Calculated properties

## TlRuF6 [R-3]
r2SCAN+rVV10 results
largest atom-resolved magnetic moment: 1.61 μ_B
saturation magnetic polarisation J<sub>s</sub>: 0.00 T
energy advantage of parallel spin alignment over the best alternative arrangement: -3 meV per magnetic atom

## LaIr2Be2 [I4/mmm]
r2SCAN results
density: 11.21 g cm⁻³
energy relative to competing phases: 138 meV/atom
cohesive energy (E<sub>coh</sub>): 5.70 eV atom⁻¹
electronic DOS g(E<sub>F</sub>): 0.34 per eV per atom

## Tb2MgS4 [C2/m]
HSE06 results
remark: 4f levels left out
theoretical E<sub>g</sub> (direct): 3.18 eV

## DyIrSb [P-62m]
PBE results
formation energy per atom: -0.85 eV atom⁻¹

## FeNiPd [Imm2]
r2SCAN results
largest atom-resolved magnetic moment: 3.24 μ_B
saturation magnetic polarisation J<sub>s</sub>: 1.26 T
magnitude of the spin polarization at the Fermi level: 40 %
energy advantage of parallel spin alignment over the best alternative arrangement: 55 meV per magnetic atom

## RbLiBeF<sub>4</sub> [Pna2<sub>1</sub>]
r2SCAN results
magnetic moment: 0.00 μB/atom

## LiRu<sub>2</sub>B<sub>2</sub> [I4/mmm]
r2SCAN results
density: 5.54 g cm⁻³
cohesive energy (E<sub>coh</sub>): 5.36 eV atom⁻¹
electronic DOS g(E<sub>F</sub>): 0.48 per eV per atom

## CsF2 [I4/mmm]
r2SCAN results
density: 4.11 g cm⁻³
energy relative to competing phases: 42 meV/atom
cohesive energy (E<sub>coh</sub>): 2.82 eV atom⁻¹

## GdPtAs [P6<sub>3</sub>/mmc]
r2SCAN results
formation energy per atom: -1.36 eV atom⁻¹

## Ba<sub>2</sub>HfP<sub>2</sub>S [P-3m1]
r2SCAN+rVV10 results
bulk modulus K: 68 GPa

## TlBCl<sub>4</sub> [P-42<sub>1</sub>c]
r2SCAN results
formation energy per atom: -1.17 eV atom⁻¹

## LuIrBe [P6<sub>3</sub>/mmc]
PBEsol, Reuss's bound at 300 K results
PBEsol Reuss bulk modulus K<sub>R</sub> at 300 K: 122.1 GPa